Simulation summary

TiHfSe₂Te₂ (P-3m1, no. 164) by DFT-LDA -> mean atomic volume 23.2 Å³/atom
Zn₄OTe₃ (P-43m, no. 215), +3% biaxial strain parallel to (001) by DFT (r2SCAN) -> energy difference ΔE with respect to the unstrained lattice 9.231 meV atom⁻¹, mean biaxial stress (tension positive) 2.032 GPa